Q: What does r2SCAN give for the VPt3 (100) surface (P2_1/m) (9.4 Å thin film)?
A: The mean nearest-neighbour distance is 2.627 angstrom, the film thickness (nucleus to nucleus) is 7.952 angstrom and the shortest interatomic contact is 2.532 angstrom.

Task: estimate the r2SCAN result for the (110) surface of Sc2ZnAl (P4/mmm) (7.0 Å film).
Answer: mean nearest-neighbour distance 2.873 angstrom, film thickness (nucleus to nucleus) 4.710 angstrom and shortest interatomic contact 2.824 angstrom